Task: estimate the r2SCAN+rVV10 result for EtOH adsorbed on bare NiSi(010), in the setting Pnma, whose b is the shortest axis (associative (non-dissociative) adsorption at 0.89 nm⁻²) (remark: the thin slab distorts; the surface is metastable, as it has a lower form).
Answer: shortest bond from adsorbate O to surface Si 1.85 Å, largest change in C-O bond length on adsorption 0.054 Å and largest change in O-H bond length on adsorption 0.048 Å

Task: estimate the rev-vdW-DF2 result for SiO adsorbed on Si-terminated tetragonal MoSi2(112) (remark: the surface itself rearranges).
Answer: shortest bond from adsorbate O to surface Si 1.67 Å, shortest bond from adsorbate Si to surface Si 2.64 Å, shortest bond from adsorbate Si to surface Mo 3.11 Å and O-Si bond length within the adsorbate 1.74 Å